Calculated properties

With r2SCAN meta-GGA, we obtain for Ga3IrTi2 (space group #194) a crystallographic density D_x of 8.91 g/cm3, an energy above the lowest-energy combination of other phases of 19 meV/atom, an E_coh per atom of 4.82 eV per atom and a density of states at the Fermi energy of 0.45 per eV per atom. As measured, Sr2SiS4 (P21/m) has a density of 3.23 g/cm³ (monoclinic, X-ray density). With r²SCAN+rVV10, we obtain for Sr2SiS4 (space group P21/m) a crystallographic density D_x of 3.26 g/cm3, an energy above the lowest-energy combination of other phases of -65 meV/atom and an E_coh per atom of 4.84 eV per atom. Calculations on Al24Sr16O48Se3Br (space group #216) with r2SCAN meta-GGA yield a crystallographic density D_x of 3.20 g/cm3, an energy above the lowest-energy combination of other phases of 9 meV/atom, an E_coh per atom of 6.05 eV per atom and a density of states at the Fermi energy of 0.04 per eV per atom. With r2SCAN meta-GGA, we obtain for Hf4ZnN2 (space group Cmcm) a crystallographic density D_x of 12.88 g/cm3, an energy above the lowest-energy combination of other phases of 10 meV/atom, an E_coh per atom of 6.45 eV per atom and a density of states at the Fermi energy of 0.26 per eV per atom. With r2SCAN meta-GGA, we obtain for ZnPd2Ba3 (space group #62) a crystallographic density D_x of 5.84 g/cm3, an energy above the lowest-energy combination of other phases of 19 meV/atom, an E_coh per atom of 3.11 eV per atom and a density of states at the Fermi energy of 0.55 per eV per atom. Calculations on Ni7CuS16 (space group #2) with HSEsol yield a crystallographic density D_x of 4.50 g/cm3 and an energy above the lowest-energy combination of other phases of 11 meV/atom. Measurements on Hg5In2Se8 (cubic) find a density of 7.3918 g/cm³ (from X-ray lattice parameters). With r²SCAN+rVV10, we obtain for Hg5In2Se8 (space group I-4m2) a crystallographic density D_x of 7.23 g/cm3, an energy above the lowest-energy combination of other phases of 9 meV/atom and an E_coh per atom of 2.42 eV per atom. Calculations on Pt32N (space group Pm-3m) (no spin) with r2SCAN meta-GGA yield a crystallographic density D_x of 20.81 g/cm3, an E_coh per atom of 5.54 eV per atom and a density of states at the Fermi energy of 1.626 per eV per atom. With r2SCAN meta-GGA, we obtain for Mg4CdSe5 (space group Cmc21) a crystallographic density D_x of 3.75 g/cm3, an energy above the lowest-energy combination of other phases of 1 meV/atom and an E_coh per atom of 3.39 eV per atom. With rev-vdW-DF2, we obtain for ZnYC (space group #63) a crystallographic density D_x of 5.92 g/cm3, an energy above the lowest-energy combination of other phases of 219 meV/atom and a density of states at the Fermi energy of 0.45 per eV per atom. With r²SCAN+rVV10, we obtain for Ca3Zn3Te2O12 (space group Ia-3d) a crystallographic density D_x of 5.16 g/cm3, an energy above the lowest-energy combination of other phases of -57 meV/atom and an E_coh per atom of 4.71 eV per atom. Calculations on MgTl2SiTe4 (space group #121) with r2SCAN meta-GGA yield a crystallographic density D_x of 6.22 g/cm3, an energy above the lowest-energy combination of other phases of -9 meV/atom and an E_coh per atom of 2.94 eV per atom. Calculations on PbSb2O6-type SrSb2O6 (space group #162) with r2SCAN meta-GGA yield a crystallographic density D_x of 5.41 g/cm3, an energy above the lowest-energy combination of other phases of -105 meV/atom and an E_coh per atom of 4.71 eV per atom. Calculations on Zn3Ni36VO40 (space group P-1) with HSE06 hybrid DFT yield a crystallographic density D_x of 6.78 g/cm3 and an energy above the lowest-energy combination of other phases of 26 meV/atom. With r²SCAN+rVV10, we obtain for Al2LaSi2 (space group #164) a crystallographic density D_x of 3.82 g/cm3, an energy above the lowest-energy combination of other phases of -2 meV/atom, an E_coh per atom of 4.73 eV per atom and a density of states at the Fermi energy of 0.36 per eV per atom. Calculations on PdHg7Ag16Ge8S32 (space group #1) with r2SCAN meta-GGA yield a crystallographic density D_x of 5.48 g/cm3, an energy above the lowest-energy combination of other phases of 18 meV/atom, an E_coh per atom of 3.08 eV per atom and a density of states at the Fermi energy of 0.00 per eV per atom.